DFT results

AM05 run on Ge4SSeTe2 in C2/m (remark: doubtful: the gap is so narrow that the bands may be inverted) finished: electron effective mass = 0.08 m₀
HSE06 run on MgZn5S4Te2 in R3 finished: calculated minimum direct band gap = 2.549 eV